| Crystal | Space group | Method | Formation energy [eV/atom] |
|---|---|---|---|
| Cs5I4Br | P4/mmm, #123 | r2SCAN+rVV10 | -1.85 |